First-principles data

According to PBEsol, Sc₂Ni₁₂P₇ (P6̄, #174) has a net spin moment of 0.00 μB per atom.
At the PBEsol level, ScVSi (P4/nmm, #129) shows a net spin moment of 0.12 μB per atom.
According to r2SCAN, Ba₈Ta₇O₂₄ (P3m1, #156) has a net spin moment of 0.00 μB per atom.
According to r2SCAN+rVV10, Rb₂PuSe₃ (C2/m, #12) (remark: the magnetic order is undecided) has a net spin moment of 0.67 μB per atom.
According to r2SCAN+D4, C₂Cl₄F₂ (C2/m, #12) has a net spin moment of 0.00 μB per atom.
According to r2SCAN, anti-CdI2-type Ti₂O has a net spin moment of 0.00 μB per atom.
At the HSE06+D3 level, ZnAlSbSe (R3m, #160) shows a net spin moment of 0.00 μB per atom.
At the r2SCAN level, CaSn₂O₅ (Cmcm, #63) shows a net spin moment of 0.00 μB per atom.